Mg<sub>4</sub>Mo<sub>2</sub>N (space group I4/mmm) by r²SCAN => D(E) averaged from about 0.2 eV below to about 0.2 eV above E<sub>F</sub> 0.489 states/eV per atom
Sb<sub>2</sub>TeO<sub>6</sub> (space group Ccce) by TASK => m<sub>e</sub>* 0.63 mₑ